tantalum pentoxide (space group C2/m), 12 GPa by HSE06+BSE => median photon energy of the optical transitions 7.224 eV
nitrogen (space group C2221), 1 GPa by r2SCAN+D4 => median photon energy of the optical transitions 11.97 eV